First-principles data

chalcopyrite AgAlS2 (space group I-42d), holes in the valence band by HSE06 with spin–orbit coupling => maximum PF/τ at 300 K 34 ×10¹⁰ W/(m K² s), maximum PF/τ at 600 K 43 ×10¹⁰ W/(m K² s), maximum PF/τ at 900 K 43 ×10¹⁰ W/(m K² s)
ordered Sc0.125Al0.875N (space group Cm) by DFT-r2SCAN => a-axis CTE at 300 K 2.5 ppm/°C, α_b (300 K) 3.3 ppm/°C, lattice thermal expansion coefficient (1/c)(dc/dT) at 300 K 3.1 ppm/°C
Ba3Fe2WO9 (space group P63mc) by r²SCAN+U => root mean square atomic displacement (Ba, ∥ c, 298 K) 0.086 Å, √⟨u_⊥c²⟩ of Ba at 298 K 0.080 Å, root mean square atomic displacement (Fe, ∥ c, 298 K) 0.066 Å, √⟨u_⊥c²⟩ of Fe at 298 K 0.071 Å, root mean square atomic displacement (W, ∥ c, 298 K) 0.058 Å, √⟨u_⊥c²⟩ of W at 298 K 0.063 Å
tetragonal perovskite TiSnO3 by DFT-r2SCAN => Ti root mean square displacement (1D RMSD) at 298 K 0.072 Å, Sn root mean square displacement (1D RMSD) at 298 K 0.104 Å, O root mean square displacement (1D RMSD) at 298 K 0.103 Å
inverse spinel MgGa2O4 (space group Imma), T/K = 300 by DFT-r2SCAN => median free path of the heat carriers 200 nm, v_median of heat-carrying phonons 4.4 km/s, median phonon lifetime (heat-carrying modes) 39 ps
ZrV3O9 (space group Cc) by r²SCAN+U and HSE06 => optical permittivity ε_opt 3.93, ε_ion 11.0, n 1.98, optical birefringence 0.059, sub-gap reflectivity R 0.108, electronic polarizability α_e 26.1 Å³ per formula unit
TeSO4 (space group Ima2) by DFT-r2SCAN => mean optical dielectric constant 4.07
SrZrSi2O7 (space group C2) by DFT-r2SCAN (remark: signs depend on the cell's orientation) => piezoelectric charge coefficient d34 -8.7 pC/N, piezoelectric charge coefficient d36 0.1 pC/N